Calculated properties

GLLB-SC run on monoclinic SnPtS₄ (space group No. 12), isolated sheet, 1L nanosheet finished: hole effective mass (harmonic mean over directions) = 0.526 m_e
r2SCAN+D3(BJ) run on monoclinic BiSb₅Se₂Te₇ (space group No. 8) (remark: doubtful: the gap is so narrow that the bands may be inverted) finished: hole effective mass (harmonic mean over directions) = 0.195 m_e
MS2 run on CdI2-type SnSe₂, isolated sheet, 4L finished: hole effective mass (harmonic mean over directions) = 0.437 m_e
GLLB-SC run on monoclinic WMoS₃Se (space group No. 6) finished: hole effective mass (harmonic mean over directions) = 0.753 m_e
PBEsol run on rhombohedral Mg₂SSe (space group No. 166) finished: hole effective mass (harmonic mean over directions) = 0.390 m_e
LDA run on monoclinic SnGeSe₂ (space group No. 11), isolated sheet, 1L nanosheet finished: hole effective mass (harmonic mean over directions) = 0.195 m_e
mBJ run on HfGeSi4N8 (space group Pm) (remark: doubtful) finished: hole effective mass (harmonic mean over directions) = 1.931 m_e
PBEsol run on In4AlP4As (space group R3m) finished: hole effective mass (harmonic mean over directions) = 0.142 m_e
PBE+D3(BJ) run on Tl3Al3Se5Te (space group Cm) finished: hole effective mass (harmonic mean over directions) = 0.182 m_e, arithmetic mean of the Voigt and Reuss shear moduli = 14.29 GPa, VRH Young's modulus = 36.12 GPa, highest phonon frequency at q = 0 for the cell used in the calculation = 392.5 cm-1, Poisson's ratio (Voigt–Reuss–Hill average) = 0.264
PBEsol run on trigonal Be₃Zn₃Se₃Te₂S (space group No. 157) finished: hole effective mass (harmonic mean over directions) = 0.377 m_e, arithmetic mean of the Voigt and Reuss shear moduli = 34.36 GPa, VRH Young's modulus = 87.70 GPa, highest phonon frequency at q = 0 for the cell used in the calculation = 500.0 cm-1, Poisson's ratio (Voigt–Reuss–Hill average) = 0.276, polycrystalline longitudinal sound velocity = 4.729 km/s
PBEsol run on monoclinic Na₃LiC₂O₆ (space group No. 8) (remark: doubtful) finished: hole effective mass (harmonic mean over directions) = 2.878 m_e
r2SCAN run on triclinic Ba₄HfZr₃S₁₂ (space group No. 2) (remark: doubtful) finished: hole effective mass (harmonic mean over directions) = 0.408 m_e
r2SCAN+D3(BJ) run on Sb2Te3 (space group Pnma) finished: hole effective mass (harmonic mean over directions) = 1.509 m_e [experiment: Sb2Te3 (trigonal, R-3m): hole mass 0.34 m_e (density-of-states)]
revPBE+D3(BJ) run on rhombohedral InAlO₃ (space group No. 161) finished: hole effective mass (harmonic mean over directions) = 2.838 m_e
PBEsol run on monoclinic Sn₅GeN₈ (space group No. 6) (remark: doubtful: the gap is so narrow that the bands may be inverted) finished: hole effective mass (harmonic mean over directions) = 2.140 m_e
revPBE run on rhombohedral Zr₃Si₃N₈ (space group No. 166) finished: hole effective mass (harmonic mean over directions) = 0.640 m_e